Pd2Se3 (space group R-3c), neutral Pd-on-Se antisite, 30-atom cell, Se-rich by rev-vdW-DF2 (remark: doubtful: it includes the strain energy of another functional's geometry) -> E_form 1.70 eV
InGa2AlSe4 (space group P3m1), neutral Ga-on-In antisite (next to 1 Ga and 3 Se), 48-atom cell, from the pure elements by r2SCAN+D3(BJ) -> E_form -0.20 eV